DFT results

1. (100) Mo2MgSi2 surface (No. 127), film 13.2 angstroms in thickness: HSE06 density of states within about 0.2 eV of the Fermi level 0.368 states/eV per atom
2. (010) La3GeS2 surface (No. 71), film 8.9 angstroms in thickness: r²SCAN+rVV10 density of states within about 0.2 eV of the Fermi level 0.362 states/eV per atom
3. ScMnRh2 (Fm-3m), (110) surface, 4.4 Å film: r2SCAN density of states within about 0.2 eV of the Fermi level 0.725 states/eV per atom, largest spin moment on one atom 4.118 μB
4. (110) GaNiSc2 surface (No. 123), film 4.5 angstroms in thickness: LDA density of states within about 0.2 eV of the Fermi level 1.411 states/eV per atom
5. (100) CuAg4 surface (No. 63), film 5.9 angstroms in thickness: PBEsol density of states within about 0.2 eV of the Fermi level 0.314 states/eV per atom
6. PdPt2Fe3 (No. 123): HISS density of states within about 0.2 eV of the Fermi level 0.324 states/eV per atom, spin polarisation near the Fermi level -38.40 %, largest spin moment on one atom 3.447 μB
7. Ni5Ga4Al (P4/mmm): HSEsol density of states within about 0.2 eV of the Fermi level 0.278 states/eV per atom
8. HfTiSiGe (P21/m), (010) surface, 3.7 Å film: r2SCAN density of states within about 0.2 eV of the Fermi level 1.027 states/eV per atom
9. Au3In3Sn (R-3), (10-11) surface, 13.1 Å film: HSE06 (remark: doubtful) density of states within about 0.2 eV of the Fermi level 0.333 states/eV per atom
10. AgNiCaGe (No. 129): LDA density of states within about 0.2 eV of the Fermi level 0.626 states/eV per atom
11. (110) Zn2PtZr surface (No. 216), film 8.9 angstroms in thickness: LDA density of states within about 0.2 eV of the Fermi level 0.743 states/eV per atom
12. FeCo4Ni4 (I4/mmm), (001) surface, 5.2 Å film: r²SCAN+rVV10 density of states within about 0.2 eV of the Fermi level 0.989 states/eV per atom, spin polarisation near the Fermi level -74.48 %, largest spin moment on one atom 3.295 μB
13. (100) Pt7Hf surface (No. 139), film 5.9 angstroms in thickness: PBEsol density of states within about 0.2 eV of the Fermi level 1.048 states/eV per atom
14. Pt4BaB4 (No. 87): HISS density of states within about 0.2 eV of the Fermi level 0.156 states/eV per atom
15. Pt2Sn3 (R-3c), (10-11) surface, 5.6 Å film: r2SCAN density of states within about 0.2 eV of the Fermi level 0.437 states/eV per atom
16. (010) YLa5Sb6 surface (No. 12), film 13.6 angstroms in thickness: PBEsol density of states within about 0.2 eV of the Fermi level 0.289 states/eV per atom